Simulation summary

crystal, space group, theory, result
Sc3AgAl2, P4/mmm, r2SCAN, magnetic moment 0.00 μB/atom
CoPdAs4, No. 10, r2SCAN, interband part of Im ε(ω) at a photon energy of 0.5 eV 20; interband part of Im ε(ω) at a photon energy of 0.75 eV 14; interband part of Im ε(ω) at a photon energy of 1 eV 16; interband part of Im ε(ω) at a photon energy of 1.25 eV 22; interband part of Im ε(ω) at a photon energy of 1.5 eV 24; interband part of Im ε(ω) at a photon energy of 2 eV 25
ScNi2B2C, I4/mmm, r2SCAN, 3d orbital population per Sc atom (occupied states) 1.7; E_F-referenced center of mass of the occupied Sc 3d partial DOS -3.37 eV; 3d orbital population per Ni atom (occupied states) 8.8; E_F-referenced center of mass of the occupied Ni 3d partial DOS -2.79 eV; 2p orbital population per B atom (occupied states) 2.7; E_F-referenced center of mass of the occupied B 2p partial DOS -5.19 eV
CaPt5Sn2, No. 71, r2SCAN, DOS at the Fermi level 0.35 per eV per atom
Cu6As, No. 166, r2SCAN, reflectivity at 450 nm 57 %; reflectivity at 550 nm 59 %; reflectivity at 633 nm 58 %; reflectivity at 650 nm 58 %
C6H9BrN2O6P2, No. 2, r2SCAN+rVV10, minimum hydrogen–oxygen bond distance d_min 1.01 Å; minimum hydrogen–nitrogen bond distance d_min 1.02 Å; minimum carbon–hydrogen bond distance d_min 1.08 Å; minimum carbon–nitrogen bond distance d_min 1.34 Å; shortest C–C distance 1.37 Å; minimum phosphorus–oxygen bond distance d_min 1.49 Å
BaZn2V2O8, R-3, r2SCAN, minimum vanadium–oxygen bond distance d_min 1.66 Å; minimum zinc–oxygen bond distance d_min 2.06 Å; minimum barium–oxygen bond distance d_min 2.95 Å
Ti6Ni16Ge7, No. 225, r2SCAN, "Drude plasma energy ħΩ_p 1.99 eV; v_F,rms 1.80 ×10⁵ m/s; λ × ρ_0 24.5 ×10⁻¹⁶ Ω m²"
Sc6WSb2, P-62m, r2SCAN, unscreened free-carrier plasma energy ħω_p 1.19 eV; smallest principal Drude plasma energy ħω_p 1.01 eV; lowest-energy plasmon 14.70 eV; plasmonic quality factor −ε_1/ε_2 at 633 nm 0.19; solar absorptance of an opaque sample 49 %; light transmittance τ_v of a 10 nm layer 31 %
TiV2Ru3, P4/mmm, r2SCAN, crystallographic density D_x 9.13 g/cm^3
NpZn3As3, No. 148, r2SCAN, valence band effective density of states N_v at 300 K 8.7e+18 per cm³; energy offset ΔE to the next same-spin valence band 0.06 eV; magnitude of the VBM offset between spin channels 0.68 eV
Y3Zn9Si2, No. 71, r2SCAN, ⟨V_Bader⟩(Y) 15.8 Å^3; ⟨V_Bader⟩(Zn) 17.1 Å^3; ⟨V_Bader⟩(Si) 20.6 Å^3
Pb3P2S8, P213, r2SCAN+rVV10, dE_g/dP -59.1 meV/GPa; calculated band-gap deformation potential dE_g/d ln V 1.50 eV; calculated volume deformation potential of the minimum direct band gap 1.38 eV; bulk modulus (K) 25.5 GPa
Ca2Pt3O8, R-3m, r2SCAN, ⟨V_Bader⟩(Ca) 12.6 Å^3; ⟨V_Bader⟩(Pt) 13.5 Å^3; ⟨V_Bader⟩(O) 13.3 Å^3
Y3MgRh2, No. 123, r2SCAN, 4d orbital population per Y atom (occupied states) 2.1; E_F-referenced center of mass of the occupied Y 4d partial DOS -2.10 eV; 4d orbital population per Rh atom (occupied states) 8.4; E_F-referenced center of mass of the occupied Rh 4d partial DOS -2.45 eV
La5NiZn2, Pbam, r2SCAN, 5d orbital population per La atom (occupied states) 2.5; E_F-referenced center of mass of the occupied La 5d partial DOS -1.31 eV; 4f orbital population per La atom (occupied states) 0.2; E_F-referenced center of mass of the occupied La 4f partial DOS -1.13 eV; 3d orbital population per Ni atom (occupied states) 8.8; E_F-referenced center of mass of the occupied Ni 3d partial DOS -2.45 eV
Eu2Ir2GeC, Immm, r2SCAN, 4s orbital population per Ge atom (occupied states) 1.4; E_F-referenced center of mass of the occupied Ge 4s partial DOS -9.52 eV; 4p orbital population per Ge atom (occupied states) 2.9; E_F-referenced center of mass of the occupied Ge 4p partial DOS -3.59 eV; 2p orbital population per C atom (occupied states) 3.1; E_F-referenced center of mass of the occupied C 2p partial DOS -4.58 eV
Cu2NiSe2, No. 72, HSE06, calculated band gap E_g 0.00 eV
Ba5SiO4Cl6, C2/c, r2SCAN, hole eff. mass (5° from c) 3.6 m0; hole effective mass along b 11 m0; m_h* (5° from a*) 25 m0
Sr4As2O, No. 11, r2SCAN + spin-orbit coupling, spin-orbit-induced spin splitting in the valence band 0.00 meV; valence-band spin-splitting strength α_v 0.00 eV Å; SOC-induced conduction-band spin splitting 0.00 meV; spin-splitting parameter α of the conduction band 0.00 eV Å
CaBeAsH, R-3m, r2SCAN, avg. Bader charge (Ca) 1.46 e; avg. Bader charge (Be) 1.57 e; avg. Bader charge (As) -2.18 e; avg. Bader charge (H) -0.85 e
Mo2Co3Ir3, No. 38, r2SCAN, largest sphere-integrated spin magnetisation 1.53 μ_B
KCuScCl6, No. 5, r2SCAN+rVV10, enthalpy of formation -1.89 eV atom⁻¹
BaRh, R-3m, r2SCAN+rVV10, magnetic moment 0.36 μB/atom
CuInAl4Se8, No. 5, r2SCAN, shear elastic modulus 24.6 GPa; Young's modulus E 61.8 GPa; negative ratio of transverse to axial strain 0.26; crystallographic density D_x 4.39 g/cm^3; bulk modulus (K) 42.1 GPa; universal anisotropy index A^U 0.93
La3Cu4Ag2, No. 12, r2SCAN, real relative permittivity (n² − k²) at 633 nm -11; dielectric loss factor ε″ at 633 nm wavelength 7.1
KLaCdCl6, No. 163, r2SCAN+rVV10, enthalpy of formation -2.20 eV atom⁻¹
CsRbAuBr, No. 160, r2SCAN+rVV10, effective mass of holes in the a–b plane 2.8 m0; m_h* along c 48 m0
Ca2TiO4, No. 139, r2SCAN, electron effective mass in the ab plane 0.43 m0
Sr5Ag2Ga2, No. 64, r2SCAN, Sr 4d partial density of states at the Fermi level per eV per Sr atom 0.79; Ag 4d partial density of states at the Fermi level per eV per Ag atom 0.020; Ga 4s partial density of states at the Fermi level per eV per Ga atom 0.032; Ga 4p partial density of states at the Fermi level per eV per Ga atom 0.87
CaPdAgAu, I-4m2, r2SCAN, magnitude of the Pd quadrupole coupling constant 112 MHz; highest ν_NQR(Pd) 33.7 MHz; silver electric field gradient (V_zz) -11.7 ×10²¹ V/m²; silver electric field gradient (EFG) asymmetry parameter 0.00
RhTeBr, P3m1, r2SCAN+rVV10, electron DOS mass m_de 1.6 m0; N_c at 300 K 5.2e+19 per cm³; CB1–CB2 separation 0.43 eV; hole mass 1.5 m0; hole density-of-states effective mass 5.0 m0; valence band effective density of states N_v at 300 K 2.8e+20 per cm³